Simulation summary

r2SCAN meta-GGA run on LiNb2S4 [P-3m1] finished: bulk modulus = 51 GPa
r2SCAN meta-GGA run on Ta4SiTe4 [Pbam] finished: D_calc = 8.35 g cm⁻³, energy above the convex hull of competing phases = -101 meV/atom, cohesive energy per atom = 5.66 eV per atom, DOS at EF = 0.05 per eV per atom
r2SCAN meta-GGA run on Th4Pd15Zn [P4/mmm], interstitial N finished: binding energy (BE) of one additional N atom = -1.53 eV, ΔV_rel(N_i) = 11.4 Å^3, M_tot(host cell + one N atom) − M_tot(host cell) = 0.00 Bohr magnetons
optB86b-vdW run on Ca4MgN [Cmcm] finished: total magnetic moment per atom = 0.00 Bohr magnetons per atom